Calculated properties

Crystal & Space group & Method & C33 [GPa] & C44 [GPa] & C66 [GPa] \\
\hline
GdPdBi & F-43m & vdW-DF3-opt2 & 131 & 36.6 & 36.6 \\